Simulation summary

[PBEsol] Y2ScRh3 (P4/mmm) (remark: doubtful): average DOS within approximately ±0.2 eV of the Fermi level = 0.388 states/eV per atom
[PBEsol] In4Sn (P4/nbm), (100) face, 12.9 Å film (remark: doubtful): average DOS within approximately ±0.2 eV of the Fermi level = 0.581 states/eV per atom
[PBEsol] Cr3Rh4 (I4/mmm), (100) face, 6.6 Å film (remark: doubtful): average DOS within approximately ±0.2 eV of the Fermi level = 1.197 states/eV per atom, spin polarization near the Fermi level = 4.08 %, max. atomic spin moment ms = 1.754 Bohr magnetons
[LDA] NbCoB2 (Pnma), (010) face, 6.3 Å film: average DOS within approximately ±0.2 eV of the Fermi level = 0.633 states/eV per atom
[r2SCAN] BaLa4 (I4/mmm), (101) face, 11.0 Å film: average DOS within approximately ±0.2 eV of the Fermi level = 1.651 states/eV per atom
[GAM] La2AuAl6Ge4 (R-3m), (10-11) face, 7.3 Å film (remark: doubtful): average DOS within approximately ±0.2 eV of the Fermi level = 0.411 states/eV per atom
[r2SCAN] Hf6In2N (P-3m1), (0001) surface, 5.1 Å film: average DOS within approximately ±0.2 eV of the Fermi level = 1.063 states/eV per atom
[PBEsol] CoNiCu3, film with its surfaces parallel to the (11-20) planes, about 7 Å thick, with Ru for the outermost Co: average DOS within approximately ±0.2 eV of the Fermi level = 0.839 states/eV per atom, spin polarization near the Fermi level = -40.93 %, max. atomic spin moment ms = 1.636 Bohr magnetons
[HSE06] MgHf2Ir3 (P4/mmm), (110) face, 4.4 Å film: average DOS within approximately ±0.2 eV of the Fermi level = 0.467 states/eV per atom
[r2SCAN+rVV10] Co2Ni3 (R-3m), (10-11) face, 8.4 Å film: average DOS within approximately ±0.2 eV of the Fermi level = 1.004 states/eV per atom, spin polarization near the Fermi level = -72.29 %, max. atomic spin moment ms = 2.101 Bohr magnetons
[PBEsol] PtCu6 (R-3m), (10-11) face, 6.9 Å film: average DOS within approximately ±0.2 eV of the Fermi level = 0.323 states/eV per atom
[r2SCAN] BaYIn2 (P4/mmm), (110) surface, 13.8 Å film: average DOS within approximately ±0.2 eV of the Fermi level = 0.723 states/eV per atom
[r2SCAN+SOC] La2Pd2Sn (P4/mbm), (100) face, 15.6 Å film: average DOS within approximately ±0.2 eV of the Fermi level = 0.555 states/eV per atom
[vdW-DF] LaYRuCu, film with its surfaces parallel to the (110) planes, about 7 Å thick, with Ni for the outermost Cu (remark: doubtful): average DOS within approximately ±0.2 eV of the Fermi level = 0.636 states/eV per atom
[HSE06] In3Te (Pnma), (001) surface, 9.7 Å film (remark: doubtful): average DOS within approximately ±0.2 eV of the Fermi level = 0.360 states/eV per atom
[r2SCAN+rVV10] Nb2Ni2GeSi (Pmc2_1), (010) face, 14.2 Å film: average DOS within approximately ±0.2 eV of the Fermi level = 0.742 states/eV per atom